- Si-doped 2H-WS$_2$ (P63/mmc) with 2.08% of S sites substituted (7.7×10²⁰ cm⁻³), bulk layered compound, periodic impurities in the neutral charge state, lattice vectors from r2SCAN+rVV10 before doping, SOC off: LAK on r²SCAN+rVV10 geometries (remark: not checked against measurements; the valence band edge is ill-defined) calculated mean energy of the impurity band in the gap (above the valence band edge) 0.15 eV, calculated bottom of the impurity band in the gap (above the valence band edge) 0.06 eV, calculated top of the impurity band in the gap (above the valence band edge) 0.35 eV, filling of the impurity band in the gap 0.0 %, share on Si of the impurity band in the gap 22 %, share on Si's neighbors of the impurity band in the gap 22 %
- SiGe (F-43m) at a substitutional O doping level of 3.7×10²⁰ cm⁻³ (Si-site dopant fraction x = 1.56%), periodically doped ordered alloy, neutral dopants in the 3m-symmetric configuration, cell held at the pristine r2SCAN size and shape, no spin-orbit interaction: TASK on r²SCAN geometries (remark: not checked against measurements; another form is close in energy, and other methods may prefer it) calculated mean energy of the impurity band in the gap (above the valence band edge) 0.81 eV, calculated bottom of the impurity band in the gap (above the valence band edge) 0.53 eV, calculated top of the impurity band in the gap (above the valence band edge) 0.96 eV, filling of the impurity band in the gap 0.0 %, share on O of the impurity band in the gap 6 %, share on O's neighbors of the impurity band in the gap 45 %
- substitutionally doped 2H-MoTe$_2$ (P63/mmc, As on Te, site fraction 6.25%, N_As = 1.6×10²¹ cm⁻³), bulk layered compound, periodic impurities in the neutral charge state, lattice vectors from r2SCAN+rVV10 before doping, SOC off: HSE06 on r²SCAN+rVV10 geometries (remark: not checked against measurements; its carriers are neither clearly free nor bound; the valence band edge is ill-defined) calculated mean energy of the impurity band in the gap (above the valence band edge) 0.16 eV, calculated bottom of the impurity band in the gap (above the valence band edge) -0.04 eV, calculated top of the impurity band in the gap (above the valence band edge) 0.61 eV, filling of the impurity band in the gap 50 %, share on As of the impurity band in the gap 11 %, share on As's neighbors of the impurity band in the gap 46 %
- SiGe (F-43m) at a substitutional O doping level of 3.7×10²⁰ cm⁻³ (Ge-site dopant fraction x = 1.56%), ordered alloy, periodic array of neutral dopants, at the undoped r2SCAN lattice, site symmetry mm2, no spin-orbit coupling: LAK on r²SCAN geometries (remark: not checked against measurements) calculated mean energy of the impurity band in the gap (above the valence band edge) 0.63 eV, calculated bottom of the impurity band in the gap (above the valence band edge) 0.45 eV, calculated top of the impurity band in the gap (above the valence band edge) 0.84 eV, filling of the impurity band in the gap 0.0 %, share on O of the impurity band in the gap 2 %, share on O's neighbors of the impurity band in the gap 43 %